Calculated properties

crystal & space group & system & functional & remark & result \\
\hline
β-trisilicon tetranitride & - & substitutional Al impurity at the Si site paired with a N vacancy, charge +2, on the N site with 3 Si at 1.73 Å, atom: Si with 3 N at 1.66 Å, 2.4 Å from the defect & r2SCAN meta-GGA & - & QTAIM atomic charge of Si in the ground state 2.96 e; defect-induced change in the Bader charge on silicon -0.12 e \\
bare Si0.5Ge0.5(100), with buckled dimers (p(2×2)) & - & surface Si atom (bonded to 3 Ge, and to Cl of the adsorbate; 0.5 Å below the adsorbate-free surface's top heavy atom) beside reacted HCl (split into Cl (on Si) and H (on Ge)), coverage 0.82 per nm² & r2SCAN on r2SCAN+rVV10 geometries & one random arrangement of the alloy; other products may be lower & atoms-in-molecules (AIM) charge on Si in the ground state 0.93 e; Si Bader charge (core-hole state, incl. hole charge) 0.12 e \\
uncovered (111) face of CoSi2 with a terminal silicon–cobalt–silicon trilayer & - & surface Si atom (bonded to 3 Co and Si, and to Co of the adsorbate; 0.1 Å above the adsorbate-free surface's top heavy atom) beside reacted Co(CO)3(NO) (split into C2CoNO3 (on Co and Si) and CO (on Co)), surface concentration Γ = 0.91 nm⁻² & r2SCAN on r2SCAN+rVV10 geometries & other products may be lower & atoms-in-molecules (AIM) charge on Si in the ground state 0.58 e; Si Bader charge (core-hole state, incl. hole charge) -0.30 e \\
amorphous HfO2 surface at a coverage of 6.7 OH per nm² & - & Si atom (bonded to 3 C and Cl) of intact adsorbed SiMe3Cl, surface concentration Γ = 0.84 nm⁻² & r2SCAN on r2SCAN+rVV10 geometries & one small patch, and a learned potential made the glass & atoms-in-molecules (AIM) charge on Si in the ground state 2.80 e; Si Bader charge (core-hole state, incl. hole charge) 1.89 e; adsorbate Bader electron gain in the core-hole state (overstates charge transfer) 0.08 \\
amorphous SiO2 surface at a coverage of 4.1 OH per nm² & - & surface Si atom (bonded to 3 O, and to Si of the adsorbate; 3.4 Å below the adsorbate-free surface's top heavy atom) beside reacted SiH2 (inserted into a surface Si-O bond), surface concentration Γ = 0.69 nm⁻² & r2SCAN on r2SCAN+rVV10 geometries & one small patch, and a learned potential made the glass; the surface is metastable, as it has a lower form; other products may be lower & atoms-in-molecules (AIM) charge on Si in the ground state 2.38 e; Si Bader charge (core-hole state, incl. hole charge) 2.18 e \\
Cl/Si(100)-(2×1) (1 ML, one Cl per dimer atom) & - & surface Si atom (bonded to 3 Si, and to N of the adsorbate; 1.8 Å below the adsorbate-free surface's top heavy atom; one of 2 alike) beside reacted Sn(NMe2)4 (split into C4H12Cl2N2Sn (with Cl2 from the slab, with no bond to the surface) and 2 × C2H6N (on Si)), surface concentration Γ = 0.85 nm⁻² & r2SCAN on r2SCAN+rVV10 geometries & other products may be lower & atoms-in-molecules (AIM) charge on Si in the ground state 1.04 e; Si Bader charge (core-hole state, incl. hole charge) -0.16 e; range of initial-state Si 2p3/2 core-level shifts among like atoms (max − min) 0.30 eV \\
bare NiSi (010) substrate (Pnma axes, b < a, c) & - & surface Si atom (bonded to 4 Ni and Si, and to F of the adsorbate; 0.1 Å above the adsorbate-free surface's top heavy atom; one of 2 alike) beside reacted octafluorocyclobutane (split into C4F6 (with no bond to the surface) and 2 × F (on Si)), surface concentration Γ = 0.89 nm⁻² & r2SCAN on r2SCAN+rVV10 geometries & the thin slab distorts; the surface is metastable, as it has a lower form; other products may be lower & atoms-in-molecules (AIM) charge on Si in the ground state 1.06 e; Si Bader charge (core-hole state, incl. hole charge) 0.41 e \\
OH-covered 4H-SiC (0001) face (one OH per topmost silicon atom) & - & surface Si atom (bonded to O and 3 C; 1.6 Å below the surface's top heavy atom; one of 12 alike) & r2SCAN on r2SCAN+rVV10 geometries & an idealized termination & atoms-in-molecules (AIM) charge on Si in the ground state 2.89 e; Si Bader charge (core-hole state, incl. hole charge) 2.13 e \\
clean (0001) surface of ruthenium & - & Si atom (bonded to O and 3 C) of intact adsorbed SiMe3(OEt), surface concentration Γ = 0.99 nm⁻² & r2SCAN on r2SCAN+rVV10 geometries & at best metastable, as a reacted form is lower; the hole is probably overscreened in this small cell & Si Bader charge (core-hole state, incl. hole charge) 2.20 e; adsorbate Bader electron gain in the core-hole state (overstates charge transfer) 0.39 \\
HfSiO4 & I41/amd & N on O's site next to a vacancy of O, charge +1 & r2SCAN meta-GGA & - & Bader partial charge q on one silicon atom lying 4.6 Å from the defect center 3.18 e; Bader partial charge q on one oxygen atom lying 5.4 Å from the defect center -1.45 e; Bader partial charge q on one oxygen atom lying 5.7 Å from the defect center -1.50 e \\
ruthenium monoaluminide (RuAl) & Pm-3m, No. 221 & Si on Al's site at the antiphase boundary on (110), displacement vector 1/2[1-11], after lateral displacement from the ideal structure & r2SCAN meta-GGA & - & Q_Bader(Si), site nearest the fault plane 0.49 e; nearest-neighbor distance of Si on the site nearest the fault plane 2.427 Å; distance between Si and its closest neighboring atom, far from the fault 2.522 Å; relaxation volume Ω_rel in the bulk-like region distant from the fault -2.2 Å3 \\
Ir(111) surface with a 1/4 ML (2×2) oxygen overlayer in fcc hollow sites & - & Si atom (in Cl2Si; bonded to 2 Cl, and to O and Ir of the surface) of reacted Si2Cl6 (split into Cl2Si (on Ir and O), Cl3OSi (with O from the slab, on Ir) and Cl (on Ir)), surface concentration Γ = 0.98 nm⁻² & r2SCAN on r2SCAN+rVV10 geometries & other products may be lower & atoms-in-molecules (AIM) charge on Si in the ground state 2.52 e; Si Bader charge (core-hole state, incl. hole charge) 1.79 e; adsorbate Bader electron gain in the core-hole state (overstates charge transfer) 1.30 \\
fluorinated α-Al2O3(0001), with 15.3 bridging F per nm² & - & Si atom (in SiH2; bonded to 2 H, and to F and Al of the surface) of reacted SiH2 (turned into FH2Si (with F from the slab, on Al)), coverage 0.73 per nm² & r2SCAN on r2SCAN+rVV10 geometries & other products may be lower & atoms-in-molecules (AIM) charge on Si in the ground state 1.53 e; Si Bader charge (core-hole state, incl. hole charge) 1.26 e; adsorbate Bader electron gain in the core-hole state (overstates charge transfer) 0.40 \\
sinoite (disilicon dinitride oxide) & - & substitutional F impurity at the O site paired with a Si vacancy, charge -3, atom: Si with 1 F at 1.58 Å and 3 N at 1.72 to 1.73 Å, 1.6 Å from the defect & r2SCAN meta-GGA & - & QTAIM atomic charge of Si in the ground state 3.13 e; defect-induced change in the Bader charge on silicon 0.00 e \\
bare C54-TiSi2(001) & - & Si atom (bonded to 2 N and 2 C) of intact adsorbed SiMe2(NMe2)2, coverage 0.64 per nm² & r2SCAN on r2SCAN+rVV10 geometries & the thin slab distorts; the surface is metastable, as it has a lower form & atoms-in-molecules (AIM) charge on Si in the ground state 2.91 e \\